First-principles data

Within r²SCAN, cubic aluminum fluoride is found to have a lattice parameter a of 3.592 Å.
C on the N site in wurtzite indium nitride (space group #186) (-1.5% equibiaxial strain parallel to (0001), C doping level 5.56%) was studied in GGA-PBEsol, where its lattice parameter a equals 3.478 Å, its lattice constant c equals 5.821 Å, its mean distance between the dopant and its 4 nearest neighbours equals 2.150 Å and its per-atom volume change ΔV/V$_{0}$ equals 0.486 %.
Within GGA-PBE, Hf$_{3}$O$_{8}$Si (space group #12) is found to have a lattice parameter a of 9.285 Å, a b of 6.228 Å, a lattice constant c of 4.744 Å, a volumetric mass density of 8.371 g/cc, an average nearest-neighbor distance of 1.926 Å and an average distance d$_{avg}$ from Si to the 6 nearest atoms of 1.854 Å.
Within GGA-PBEsol, Pd on the Ag site (12-fold site) in Ag$_{3}$Au$_{2}$InSn$_{2}$ (space group #6) (with 16.7% palladium) is found to have a lattice parameter a of 5.629 Å and a mean distance between the dopant and its 12 nearest neighbours of 2.968 Å.